A neutral Ta vacancy in Ta2Ru3In in P4/mmm (24-atom cell) was studied in DFT-PBEsol, where its electronic DOS in a window of about ±0.4 eV centered on the Fermi energy equals 0.283 states/eV per atom.

A neutral Al vacancy in AlSbSe4 in C2/m (36-atom cell) was studied in optB88-vdW, where its electronic DOS in a window of about ±0.4 eV centered on the Fermi energy equals 0.360 states/eV per atom.

Within OFR2, RuPd2Ni3GeSi2 in Amm2 is found to have an electronic DOS in a window of about ±0.4 eV centered on the Fermi energy of 0.501 states/eV per atom and an energy of mixing ΔE_mix (reference states: Pd3Ni3GeSi2 and Ru3Ni3GeSi2, both in space group P-62m) of 29.14 meV per atom.

Within DFT-HSE06, a Va(Al)⁰ center (next to 5 Al and 7 Ti) in Ti4NbAl5 in Cm, No. 8 (30-site supercell) is found to have an electronic DOS in a window of about ±0.4 eV centered on the Fermi energy of 0.563 states/eV per atom.

A Ru(Rh) center in TaRhNiCu in I-4m2, No. 119 (doped with 20% ruthenium) was studied in DFT-PBEsol, where its electronic DOS in a window of about ±0.4 eV centered on the Fermi energy equals 0.509 states/eV per atom.

Zr6PtIn in Pm-3 was studied in DFT-HSE06, where its electronic DOS in a window of about ±0.4 eV centered on the Fermi energy equals 0.747 states/eV per atom.

A Va(Ti)⁰ center in TiTaNb3 in P-1, No. 2 (30-site supercell) was studied in DFT-r2SCAN, where its electronic DOS in a window of about ±0.4 eV centered on the Fermi energy equals 1.334 states/eV per atom.

A neutral vanadium antisite on the Al site in VMoMnFeAl in R3m, No. 160 (35-site supercell) was studied in DFT (LDA), where its electronic DOS in a window of about ±0.4 eV centered on the Fermi energy equals 0.758 states/eV per atom.

Within WC, W substituting for Pd in A15 V3Pd in Pm-3n (1 in 8) is found to have an electronic DOS in a window of about ±0.4 eV centered on the Fermi energy of 1.232 states/eV per atom.

MnCu2Ge in Cmcm was studied in DFT-r2SCAN (remark: doubtful), where its electronic DOS in a window of about ±0.4 eV centered on the Fermi energy equals 0.385 states/eV per atom.

In substituting for Mg in MgSn2 in P-62m (1 in 12) was studied in DFT-HSE06, where its electronic DOS in a window of about ±0.4 eV centered on the Fermi energy equals 0.434 states/eV per atom.

Within DFT-HSE06, a neutral Ca vacancy in CaPt3B in Pm (30-atom cell) is found to have an electronic DOS in a window of about ±0.4 eV centered on the Fermi energy of 0.287 states/eV per atom.